DFT results

bare Cu(111) surface, reaction Ru(EtCp)(NC4H4) → C11H12NRu* + H* (by C-H scission; Ru(EtCp)(NC4H4) = (ethylcyclopentadienyl)(pyrrolyl)ruthenium) at a full inhibitor layer of butanethiol (bound by BuSH → C4H9S* + ½ H2; 6.1 per nm²), less one molecule per cell,, 1.48 nm² surface unit cell, gas-phase pressure of 10 Pa / transition-state theory on r2SCAN+rVV10 (remark: not checked against measurements; with estimated vibrations) / activation energy for reaction out of the adsorbed state from the Arrhenius equation at 250 °C: 2.66 eV / log₁₀ of the Arrhenius prefactor for the surface reaction starting from the adsorbed state, in s⁻¹, at 250 °C: 13.6 / log10 of the forward rate constant from the adsorbed state (s⁻¹) at 250 °C: -12.0 / log10(k_rev/s⁻¹) at 250 °C: 7.1 / log10 of the reaction probability per surface collision at 250 °C: -25.0
(-111) facet of monoclinic HfO2 bearing 2.3 terminal and 2.3 bridging hydroxyl (OH) groups per square nanometer, reaction O-H* + MoF6 → O-MoF5* + HF (with that O pulled off the surface), 1.31 nm² surface unit cell, gas-phase pressure of 10 Pa / transition-state theory on r2SCAN+rVV10 (remark: this method missed its lab check on sticking probabilities; a lower path may exist; includes a rearrangement of the surface; the adsorbed and transition states count from slightly different forms of the surface; the adsorbed molecule has a nearly broken bond; with estimated vibrations) / activation energy for reaction out of the adsorbed state from the Arrhenius equation at 250 °C: 0.65 eV / log₁₀ of the Arrhenius prefactor for the surface reaction starting from the adsorbed state, in s⁻¹, at 250 °C: 13.2 / log10 of the forward rate constant from the adsorbed state (s⁻¹) at 250 °C: 6.9
bare W(110) surface, reaction HfCp(NMe2)3 → C11H22HfN3* + H* (by C-H scission; HfCp(NMe2)3 = (cyclopentadienyl)tris(dimethylamido)hafnium) at a full inhibitor layer of (dimethylamino)dimethyl(octyl)silane (bound by SiMe2(nOct)(NMe2) → SiC11H26N* + CH3*; 1.3 per nm²), 1.48 nm² surface unit cell, gas-phase pressure of 10 Pa / transition-state theory on rev-vdW-DF2//r2SCAN+rVV10 (remark: not checked against measurements; an unconfirmed saddle; with estimated vibrations) / activation energy for reaction out of the adsorbed state from the Arrhenius equation at 250 °C: 1.07 eV / log10 of the forward rate constant from the adsorbed state (s⁻¹) at 250 °C: -2.1 / log10(k_rev/s⁻¹) at 250 °C: 8.4 / log10 of the reaction probability per surface collision at 250 °C: -14.3
pristine TiN(100), reaction [C4H9S]* + InMe3 → Me* + [C4H9S]InMe2 (InMe3 = trimethylindium) at a full inhibitor layer of butanethiol (bound by BuSH → C4H9S* + ½ H2; 5.6 per nm²), less one molecule per cell,, 1.78 nm² surface unit cell, gas-phase pressure of 10 Pa / transition-state theory on r2SCAN+rVV10 (remark: not checked against measurements; from a constrained structure, not a true saddle; its electronic state is in doubt; the products lie above the transition state; the reference layer relaxed to a lower form; the top may be a constrained point on the way into the layer; with estimated vibrations) / activation energy for reaction out of the adsorbed state from the Arrhenius equation at 250 °C: 0.42 eV / log₁₀ of the Arrhenius prefactor for the surface reaction starting from the adsorbed state, in s⁻¹, at 250 °C: 11.2 / log10 of the forward rate constant from the adsorbed state (s⁻¹) at 250 °C: 7.2
bare Ru(0001), reaction CoCp2 → C10H9Co* + H* (by C-H scission; CoCp2 = bis(cyclopentadienyl)cobalt) at a full inhibitor layer of butanethiol (bound by BuSH → C4H9S* + ½ H2; 5.7 per nm²), 1.57 nm² cell, gas at 10 Pa / transition-state theory on rev-vdW-DF2//r2SCAN+rVV10 (remark: not checked against measurements; a structure isn't fully relaxed; from a constrained structure, not a true saddle; the inhibitors move aside, over an unknown barrier; with estimated vibrations) / activation energy for reaction out of the adsorbed state from the Arrhenius equation at 250 °C: 4.96 eV / log10 of the forward rate constant from the adsorbed state (s⁻¹) at 250 °C: -36.1 / log10 of the reaction probability per surface collision at 250 °C: -48.4